{"formula": "MgPt2Pd8", "sg": "No. 2", "case": "neutral vacant platinum site, 33-atom cell", "xc": "HSE06 hybrid DFT", "electronic density of states near the Fermi level (within about 0.4 eV) [states/eV per atom]": 0.903}
{"formula": "Tl2MnCl2Br4", "sg": "No. 139", "case": "(101) face, 11.4 Å film", "xc": "r2SCAN meta-GGA", "net magnetization [μB per atom]": 0.33}
{"formula": "4H-zinc monosulfide", "case": "zinc-site zirconium (site 2 of 2), 1 in 16", "xc": "PBE0", "theoretical largest spacing between adjacent energy levels near the Fermi level [eV]": 2.548, "theoretical ε(lowest unoccupied) − ε(highest occupied) [eV]": 0.909, "M_tot per cell [μ_B]": 1.999, "largest atomic spin magnetic moment [μ_B]": 1.183, "measured": "undoped ZnS (4H, P63mc): band gap 3.85 eV"}
{"formula": "La4RuAu3", "sg": "No. 25", "xc": "PET-OMAD-S (machine-learned potential)", "remark": "doubtful: it relaxed to a cell whose proportions differ from the given one's by over 8%", "average volume per atom [Å³/atom]": 25.6}
{"formula": "TiNbSb", "sg": "No. 129", "xc": "DFT-LDA", "theoretical energy band gap [eV]": 0.00}
{"formula": "TaAl", "sg": "No. 194", "xc": "r2SCAN+SOC", "electronic density of states near the Fermi level (within about 0.2 eV) [states/eV per atom]": 0.432, "average band velocity magnitude at E_F [10⁵ m/s]": 5.949}
{"formula": "Mg2Al3InTe8", "sg": "No. 6", "xc": "DFT (PBEsol)", "hole effective mass (harmonic mean over directions) [m0]": 0.365, "alloy formation enthalpy from the Ama2 parent compounds MgAl2Te4 and MgIn2Te4 [meV/atom]": 3.741}
{"formula": "Al5Si", "sg": "P-62m", "case": "(10-10) surface, 4.2 Å film", "xc": "r2SCAN+rVV10", "vacuum work function [eV]": 4.21}
{"formula": "FrCdCl3", "sg": "Pm-3m", "xc": "LC-ωPBE", "theoretical largest spacing between adjacent energy levels near the Fermi level [eV]": 8.299, "theoretical ε(lowest unoccupied) − ε(highest occupied) [eV]": 8.299}
{"formula": "LaIrSiP", "sg": "P4/nmm", "case": "neutral P vacancy, 32-atom cell, from the pure elements", "xc": "r2SCAN-L", "remark": "doubtful: it includes the strain energy of another functional's geometry", "ΔE_f [eV]": 1.94}
{"formula": "Sc4Zn3Al", "sg": "No. 166", "case": "(11-20) face, 9.4 Å film", "xc": "HSE06 hybrid DFT", "electronic density of states near the Fermi level (within about 0.2 eV) [states/eV per atom]": 0.739}
{"formula": "α-Sr2CrO4", "case": "(001) face, 18.8 Å film", "xc": "DFT (PBEsol)", "net magnetization [μB per atom]": 0.28}
{"formula": "CrPd3Au", "sg": "No. 15", "case": "(001) face, 6.8 Å film", "xc": "HSE06 hybrid DFT", "remark": "not the ground state", "theoretical energy band gap [eV]": 0.00}
{"formula": "NaHS (sodium sulfhydrate)", "sg": "No. 26", "xc": "r2SCAN meta-GGA", "median energy of optical excitations [eV]": 8.244}
{"formula": "niobium trisulphide-I", "sg": "No. 2", "case": "niobium-site chromium (site 1 of 2), 1 in 8", "xc": "DFT-LDA", "M_tot per cell [μ_B]": 3, "largest atomic spin magnetic moment [μ_B]": 2.825}
{"formula": "La2NbO5", "sg": "No. 87", "xc": "DD-PBE0", "theoretical largest spacing between adjacent energy levels near the Fermi level [eV]": 2.783, "theoretical ε(lowest unoccupied) − ε(highest occupied) [eV]": 2.783}